First-principles data

Within DFT (PBEsol), WRh [P-6m2] is found to have a density of 16.38 g/cm³, a mean distance to the nearest neighbour of 2.719 Å, a lattice constant a of 2.760 Å, a lattice constant c of 4.406 Å and a mean distance from the Rh site to its 12 nearest neighbours of 2.739 Å.
Within DFT (PBE), Na2TeO [P31m] is found to have a density of 3.266 g/cm³, a mean distance to the nearest neighbour of 2.170 Å, a lattice constant a of 8.043 Å, a lattice constant c of 5.162 Å and a mean distance from the Te site to its first shell of neighbours of 2.022 Å.
Within DFT (PBEsol), Na2O [Pn-3m] is found to have a density of 1.641 g/cm³, a mean distance to the nearest neighbour of 2.168 Å, a lattice constant a of 5.006 Å and a mean distance from the Na site to its 2 nearest neighbours of 2.168 Å. Experiment gives Na2O (fluorite, Fm-3m) a density of 2.39 g/cm³ (X-ray).
Within DFT (PBEsol), HfSnSe4 [I4_1/a] is found to have a density of 7.101 g/cm³, a mean distance to the nearest neighbour of 2.630 Å, a lattice constant a of 6.460 Å, a lattice constant c of 13.74 Å and a shortest distance from Sn to another atom of 2.617 Å.
Within DFT-LDA, ZrNbSiGe [Pmm2] is found to have a density of 7.082 g/cm³, a mean distance to the nearest neighbour of 2.631 Å, a lattice constant a of 3.719 Å, a lattice constant b of 7.472 Å, a lattice constant c of 4.807 Å and a mean distance from the Nb site to its 6 nearest neighbours of 2.679 Å.
In2O3 [C2/c] was studied in DFT (PBEsol), where its density equals 5.248 g/cm³, its mean distance to the nearest neighbour equals 2.087 Å, its lattice constant a equals 10.08 Å, its lattice constant b equals 6.581 Å, its lattice constant c equals 5.893 Å and its β of the conventional cell equals 116.0 °. Measurements on In2O3 (cubic, Ia-3) find a density of 7.18 g/cm³ (298 K).
TlAlPAs [P3m1] was studied in DFT (PBE), where its density equals 5.446 g/cm³, its mean distance to the nearest neighbour equals 2.520 Å, its lattice constant a equals 4.147 Å, its lattice constant c equals 6.905 Å and its mean distance from the Tl site to its 4 nearest neighbours equals 2.642 Å.
GePbCSn [P3m1] was studied in r2SCAN meta-GGA, where its density equals 7.457 g/cm³, its mean distance to the nearest neighbour equals 2.353 Å, its lattice constant a equals 3.467 Å, its lattice constant c equals 8.781 Å and its mean distance from the Pb site to its first shell of neighbours equals 2.361 Å.
cubic perovskite CsCaF3 (ε_biax = +1% in the (001) plane) was studied in DFT (PBE), where its density equals 3.908 g/cm³, its mean distance to the nearest neighbour equals 2.488 Å, its shortest distance from F to its first shell of neighbours equals 2.280 Å, its longest distance from F to its first shell of neighbours equals 2.315 Å and its strain normal to the (001) plane equals -0.513 %.
SnCSi6 [R3m] was studied in DFT (PBE), where its density equals 3.249 g/cm³, its mean distance to the nearest neighbour equals 2.180 Å, its lattice constant a equals 7.530 Å, its lattice constant c equals 9.344 Å and its mean distance from the C site to its 4 nearest neighbours equals 2.091 Å.
In3GaTe4 [P3m1] was studied in PBE+D3(BJ), where its density equals 5.702 g/cm³, its mean distance to the nearest neighbour equals 2.752 Å, its lattice constant a equals 4.237 Å, its lattice constant c equals 17.32 Å and its mean distance from the Te site to its 3 nearest neighbours equals 2.810 Å.
Na2GaBC2 [P-6m2] was studied in DFT (PBEsol), where its density equals 3.348 g/cm³, its mean distance to the nearest neighbour equals 2.124 Å, its lattice constant a equals 3.166 Å, its lattice constant c equals 8.603 Å and its mean distance from the Na site to its 12 nearest neighbours equals 2.824 Å.
Within DFT (PBEsol), La2ScTiO6 [Pm] is found to have a density of 5.076 g/cm³, a mean distance to the nearest neighbour of 2.053 Å, a lattice constant a of 6.102 Å, a lattice constant b of 3.912 Å, a lattice constant c of 6.770 Å and a β of the conventional cell of 109.2 °.
La2AlNiO6 [P4/mmm] was studied in DFT (PBEsol), where its density equals 7.082 g/cm³, its mean distance to the nearest neighbour equals 2.035 Å, its lattice constant a equals 3.789 Å, its lattice constant c equals 7.503 Å and its mean distance from the Al site to its 6 nearest neighbours equals 1.891 Å.
Within DFT (PBEsol), Ba2CuWO6 [Fm-3m] is found to have a density of 7.808 g/cm³, a mean distance to the nearest neighbour of 2.133 Å, a lattice constant a of 8.071 Å and a mean distance from the Cu site to its 6 nearest neighbours of 2.105 Å.
Within DFT (PBEsol), T-La2CuO4 [I4/mmm] is found to have a density of 7.301 g/cm³, a mean distance to the nearest neighbour of 2.123 Å, a lattice constant a of 3.757 Å, a lattice constant c of 13.06 Å and a mean distance from the Cu site to its 4 nearest neighbours of 1.878 Å. In the lab, La2CuO4 (I4/mmm) shows a = 3.778, c = 13.093 Å (tetragonal K2NiF4 type). In the lab, La2CuO4 (Cmce) shows a density of 7.03 g/cm³ (single crystal, annealed in N2).
Within DFT (PBEsol), Ga4SeS3 [Pm] is found to have a density of 4.133 g/cm³, a mean distance to the nearest neighbour of 2.337 Å, a lattice constant b of 3.675 Å, a lattice constant c of 9.333 Å, a β of the conventional cell of 90.76 ° and a mean distance from the Ga site to its 4 nearest neighbours of 2.381 Å.
Within r2SCAN meta-GGA, MgCdWGeO6 [R3] is found to have a density of 6.542 g/cm³, a mean distance to the nearest neighbour of 1.948 Å, a lattice constant a of 5.384 Å, a lattice constant c of 14.84 Å and a mean distance from the W site to its 6 nearest neighbours of 1.968 Å.
SrZn2 [Cmmm] was studied in DFT (PBEsol), where its density equals 5.015 g/cm³, its mean distance to the nearest neighbour equals 2.826 Å, its lattice constant a equals 4.490 Å, its lattice constant b equals 7.741 Å, its lattice constant c equals 4.161 Å and its mean distance from the Sr site to its 16 nearest neighbours equals 3.569 Å.
TlAsS2 [R-3m] was studied in r2SCAN meta-GGA, where its density equals 6.223 g/cm³, its mean distance to the nearest neighbour equals 2.739 Å, its lattice constant a equals 3.786 Å, its lattice constant c equals 22.14 Å and its mean distance from the As site to its 6 nearest neighbours equals 2.598 Å. In the lab, TlAsS2 (lorandite, P21/c) shows a density of 5.53 g/cm³.
Sr2CuSbO6 [Fm-3m] (+2% axial strain in the [001] direction) was studied in DFT (PBEsol), where its density equals 6.174 g/cm³, its mean distance to the nearest neighbour equals 2.106 Å, its shortest distance from Cu to its first shell of neighbours equals 1.922 Å, its longest distance from Cu to its first shell of neighbours equals 2.045 Å and its mean transverse strain equals -0.786 %.
Li4ZrS3O [Cmc2_1] was studied in DFT (PBE), where its density equals 2.405 g/cm³, its mean distance to the nearest neighbour equals 2.161 Å, its lattice constant a equals 9.776 Å, its lattice constant b equals 8.813 Å, its lattice constant c equals 7.411 Å and its mean distance from the Zr site to its first shell of neighbours equals 1.969 Å.
Mo was studied in DFT (PBEsol), where its density equals 10.38 g/cm³, its mean distance to the nearest neighbour equals 2.711 Å, its lattice constant a equals 3.131 Å and its mean distance from the Mo site to its 8 nearest neighbours equals 2.711 Å. In the lab, it shows a density of 10220 kg/m³ (>99% pure) and a = 3.147 Å (bcc, 293 K).
YSc3InN5 [Cmcm] was studied in DFT (PBEsol), where its density equals 5.576 g/cm³, its mean distance to the nearest neighbour equals 2.249 Å, its lattice constant a equals 4.605 Å, its lattice constant b equals 22.96 Å and its lattice constant c equals 4.605 Å.
Within DFT (PBE), AgSn3 [P-6m2] is found to have a density of 7.604 g/cm³, a mean distance to the nearest neighbour of 3.105 Å, a lattice constant a of 3.372 Å, a lattice constant c of 10.29 Å and a mean distance from the Sn site to its 12 nearest neighbours of 3.337 Å.
Within DFT (PBEsol), MoSnS2Te2 [Imm2] is found to have a density of 5.405 g/cm³, a mean distance to the nearest neighbour of 2.547 Å, a lattice constant a of 7.000 Å, a lattice constant b of 8.298 Å, a lattice constant c of 11.30 Å and a mean distance from the Mo site to its 3 nearest neighbours of 2.356 Å.
Hf3AlC [Pm-3m] was studied in DFT (PBEsol), where its density equals 10.97 g/cm³, its mean distance to the nearest neighbour equals 2.399 Å, its lattice constant a equals 4.431 Å and its mean distance from the Hf site to its 2 nearest neighbours equals 2.215 Å.
Within PBE+D3(BJ), ReMoS2Se2 [Pm] is found to have a density of 7.619 g/cm³, a mean distance to the nearest neighbour of 2.426 Å, a lattice constant a of 5.628 Å, a lattice constant b of 3.167 Å, a lattice constant c of 6.442 Å and a β of the conventional cell of 106.8 °.
Within DFT (PBE), PtNi3Ge4 [P2_1/m] is found to have a density of 9.432 g/cm³, a mean distance to the nearest neighbour of 2.392 Å, a lattice constant a of 5.964 Å, a lattice constant b of 3.557 Å, a lattice constant c of 10.98 Å and a β of the conventional cell of 90.11 °.
Within PBE+D3(BJ), WVSe4 [P-3m1] is found to have a density of 7.798 g/cm³, a mean distance to the nearest neighbour of 2.507 Å, a lattice constant a of 3.286 Å, a lattice constant c of 25.09 Å and a mean distance from the V site to its 6 nearest neighbours of 2.478 Å.
Within rev-vdW-DF2, ReSnS2Te2 [P-6m2] is found to have a density of 7.288 g/cm³, a mean distance to the nearest neighbour of 2.685 Å, a lattice constant a of 3.636 Å, a lattice constant c of 12.42 Å and a mean distance from the Re site to its 6 nearest neighbours of 2.707 Å.
Within PBE+D3(BJ), beta-GaS [P6_3/mmc] (P63/mmc before relaxation) is found to have a density of 3.920 g/cm³, a mean distance to the nearest neighbour of 2.341 Å, a lattice constant a of 3.591 Å, a lattice constant c of 15.45 Å and a shortest distance from Ga to another atom of 2.341 Å. Experimentally, it has a density of 3.86 g/cm³ (298 K) and a = 3.585, c = 15.5 Å (hP8).